DFT results

| crystal | symmetry | case | theory | net μ_spin per cell [Bohr magnetons] | largest local spin magnetic moment μ_spin [Bohr magnetons] |
|---|---|---|---|---|---|
| americium monoantimonide (AmSb) | R-3m, #166 | substitutional Cd impurity at the Sb site, on 1 of 14 sublattice sites | r2SCAN | 0.000 | 6.566 |